Calculated properties

Q: What does r²SCAN give for an In atom (neighbours O at 2.06, 2.10, 2.10, 2.18 and 2.21 Å; nearest metal In at 3.17 Å; 4.57 Å from the defect) at an O vacancy (charge +1; the missing O was bonded to 2 In and 1 Ga; nearest metals In at 1.9 Å, In at 2.0 Å, Ga at 2.6 Å, Ga at 2.7 Å and In at 3.5 Å) in amorphous InGaZnO4 (remark: not checked against measurements; a learned potential made the glass; this method's Ga and In couplings were 30 to 70% too small in two measured radicals; the isotropic part lacks core polarization)?
A: The isotropic ¹¹⁵In HFCC is 31.0 MHz, the principal value of A(¹¹⁵In) with the smallest magnitude is 30.2 MHz, the principal ¹¹⁵In hyperfine coupling constant of intermediate magnitude is 30.4 MHz and the ¹¹⁵In hyperfine coupling tensor principal component (largest in magnitude) is 32.3 MHz.